DFT (r2SCAN) run on Al4CaBaO8 (space group Pm, monoclinic) finished: median optical transition energy E_med = 12.36 eV, CaAl2O4–BaAl2O4 mixing energy (P21/m endmembers as reference) = 38.83 meV per atom